| Formula | Symmetry | Case | Method | Remark | Result |
|---|---|---|---|---|---|
| tetragonal GaLi4H4 | I4/m, #87 | - | optB88-vdW | - | density of states within about 0.2 eV of the Fermi level 0.094 states/eV per atom |
| LaBi | Fm-3m | - | LDA | - | density of states within about 0.2 eV of the Fermi level 0.140 states/eV per atom |
| hexagonal MoWN2 | P63/mmc, #194 | biaxial ε_∥ = +3%, (0001) plane | PBEsol | - | density of states within about 0.2 eV of the Fermi level 0.383 states/eV per atom; energy relative to the unstrained cell 39.77 meV/atom; mean in-plane stress, positive in tension 20.48 GPa |
| rhombohedral PdGeO2 | R-3m, #166 | biaxial ε_∥ = +2.4%, (0001) plane | vdW-DF-cx | - | density of states within about 0.2 eV of the Fermi level 0.586 states/eV per atom; mean Fermi velocity 2.736 10⁵ m/s |
| Mn2P2S3Te3 | - | sheet | PBE | - | density of states within about 0.2 eV of the Fermi level 0.356 states/eV per atom; spin polarisation near the Fermi level 50.42 %; largest spin moment on one atom 3.889 μB |
| rhombohedral CrPtO2 | R-3m, #166 | in the PtCoO2 lattice | PBEsol | doubtful | density of states within about 0.2 eV of the Fermi level 0.235 states/eV per atom; mean Fermi velocity 4.466 10⁵ m/s |
| rhombohedral FeMgO2 | R-3m, #166 | - | LDA | - | density of states within about 0.2 eV of the Fermi level 0.438 states/eV per atom; mean Fermi velocity 1.955 10⁵ m/s; spin polarisation near the Fermi level -100 %; largest spin moment on one atom 3.516 μB |
| NiAs-type NbS | P63/mmc, #194 | biaxial ε_∥ = +1%, (0001) plane | r2SCAN | - | density of states within about 0.2 eV of the Fermi level 0.650 states/eV per atom; mean Fermi velocity 5.367 10⁵ m/s; energy relative to the unstrained cell 2.211 meV/atom; mean in-plane stress, positive in tension 2.768 GPa |
| rhombohedral Tl2MgAs2 | R-3m, #166 | - | r2SCAN | - | density of states within about 0.2 eV of the Fermi level 0.211 states/eV per atom |
| CdSbSnI | Pmmn | on the lattice of CdSbSnBr | RPBE | - | density of states within about 0.2 eV of the Fermi level 0.379 states/eV per atom |
| NiO | - | 2D sheet, in the SnO lattice | PBE | - | density of states within about 0.2 eV of the Fermi level 0.953 states/eV per atom |
| A15 CoV3 | - | - | revPBE | doubtful | density of states within about 0.2 eV of the Fermi level 0.750 states/eV per atom |